Ti3Ru (Fm-3m) by TPSS (remark: doubtful: it includes the strain energy of another functional's geometry) => energy relative to the Immm phase 99.27 meV per atom
orthorhombic Ti3Mo (Imma) by rVV10 (remark: doubtful: it includes the strain energy of another functional's geometry) => energy relative to the Immm phase 47.31 meV per atom